Computed values

* ordered In0.5Ga0.5As0.75Sb0.25 (No. 8): SevenNet-l3i5 (machine-learned potential) bulk modulus 48 GPa
* PdTe2 (P-3m1), -1% biaxial strain in the (0001) plane: PET-OMAD-S (machine-learned potential) min. optical phonon freq. at Γ (imag. as negative) 72.84 cm^-1
* ErS (No. 216), (001) in-plane biaxial strain of -0.75%: PBE density of states within about 0.2 eV of the Fermi energy 3.734 states/eV per atom, average v_F 0.464 10⁵ m/s, spin polarization near E_F -83.24 %, maximum atom-resolved spin moment 2.325 Bohr magnetons, E_strained − E_unstrained 0.387 meV/atom, average in-plane stress (tensile positive) -0.249 GPa
* CuTiS2 (No. 164): r2SCAN computed VBM–CBM gap 0.0 eV
* CrMo7N8 (No. 156): PBEsol (remark: doubtful: it includes the strain energy of another functional's geometry) formation energy per atom -0.6 eV/atom
* Ag6GeCrS8 (No. 6), (010) in-plane biaxial strain of -2%: PET-OMAD-S (machine-learned potential) E_strained − E_unstrained 4.153 meV/atom, average in-plane stress (tensile positive) -1.488 GPa
* Li2AgHF2 (No. 164), -2.25% biaxial strain in (0001), no Poisson relaxation: PBEsol (remark: doubtful) density of states within about 0.2 eV of the Fermi energy 0.078 states/eV per atom
* ordered Sn0.25Ge0.5Si0.25O2 (No. 65), ε_[100] = -0.5%, uniaxial: LDA computed lowest direct band-gap energy E_dir 1.744 eV